Simulation summary

Task: estimate the PBE0-D3(BJ) result for the gas-phase reaction SnMe3(NHiPr) → SnMe3 + NHiPr.
Answer: interatomic distance from tin to the nitrogen atom of the leaving ligand in the reactant 2.046 angstrom, total WMBO to the leaving ligand 0.81, compliance-based force constant of the bond that breaks 249 N/m, net Bader charge on the leaving group in the reactant -0.57 e and electronic bond dissociation energy without fragment relaxation 303 kJ mol⁻¹

Q: What does HSE06 on r2SCAN+rVV10 geometries give for a free-standing (001) film of 4 cation layers cut from polar orthorhombic (Pca21) HfO2 (polar axis c, with 2 H2O taken up on each face and 1 × (H⁺ taken off on the positive face and H⁺ added on the negative face) per 26 Å² cell) (remark: this method missed its lab check; sensitive to the arrangement of H; the k-mesh can miss a band edge)?
A: The IE from the bulk valence band edge (P⁺ face) is 6.85 eV and the E_vac − E_VBM(bulk) at the negative polar surface is 6.22 eV.